{"formula": "C8H26O4Pt2", "sg": "P-1", "xc": "r2SCAN+rVV10", "volume [Å³ per atom]": 8.1}
{"formula": "Ca3NiSb3", "sg": "C2/m", "xc": "r2SCAN+rVV10", "volume [Å³ per atom]": 25.8}
{"formula": "Cr3 Fe9 Y1", "sg": "Imm2", "xc": "r2SCAN", "volume [Å³ per atom]": 13.6}
{"formula": "Ag1 Ca3 Sn12", "sg": "P4/mmm", "xc": "r2SCAN", "volume [Å³ per atom]": 26.3}
{"formula": "B1 Fe1 W1", "sg": "P-62m", "xc": "r2SCAN", "volume [Å³ per atom]": 10.4}
{"formula": "Bi3 La8 Se1 Te4", "sg": "R-3m", "xc": "r2SCAN+rVV10", "volume [Å³ per atom]": 34.0}
{"formula": "Br6 In1 Ir1", "sg": "C2", "xc": "r2SCAN+rVV10", "volume [Å³ per atom]": 28.7}
{"formula": "S2 Se2 Sn3", "sg": "C2/m", "xc": "r2SCAN+rVV10", "volume [Å³ per atom]": 25.7}